DFT results

We ran DFT-PBE on HfZr5N6 (C2/m) and found that its ΔHf is -1.76 eV per atom.
We ran revPBE on rhombohedral Ge4 S5 Sn1 (#160) and found that its ΔHf is -0.26 eV per atom.
When tetragonal Al1 Co2 Nb1 (#123) is calculated with DFT-PBE, the ΔHf is -0.33 eV per atom.
When tetragonal Eu1 S2 Sr1 (#123) is calculated with SevenNet-0 (machine-learned potential), the ΔHf is -2.14 eV per atom.
We ran DFT-PBE on rhombohedral C2 Hf1 O3 Zr4 (#166) and found that its ΔHf is -1.87 eV per atom.
We ran DFT-PBEsol on orthorhombic As1 Ga1 In1 P1 (#31) and found that its ΔHf is -0.26 eV per atom.
When CdSiS2 (P-6m2) is calculated with rev-vdW-DF2, the ΔHf is -0.26 eV per atom.
We ran DFT-PBEsol on monoclinic Al2 Ga1 O6 Sc1 (#8) and found that its ΔHf is -2.92 eV per atom.